DFT results

| crystal | symmetry | system | method | result |
|---|---|---|---|---|
| TiNbCo$_{4}$ | Pmma | - | r²SCAN+rVV10 | density of states within about 0.4 eV of the Fermi level 1.096 states/eV per atom; spin polarisation near the Fermi level -5.65 %; largest spin moment on one atom 1.480 μB |
| TaWMo2Se8 | Pmm2 | +2.25% biaxial strain in the (010) plane | r²SCAN+D3(BJ) | density of states within about 0.4 eV of the Fermi level 0.223 states/eV per atom; energy relative to the unstrained cell 13.87 meV/atom; mean in-plane stress, positive in tension 4.691 GPa |
| Mg$_{3}$Zn$_{5}$O$_{8}$ | Pm | +0.75% shear strain between [001] and [010] | GGA-PBE | calculated band gap 1.52 eV |
| Ga$_{3}$AlP$_{3}$As | Cm | +2% biaxial strain in the (001) plane | PBE+D3 | volume 21.8 Å³ per atom |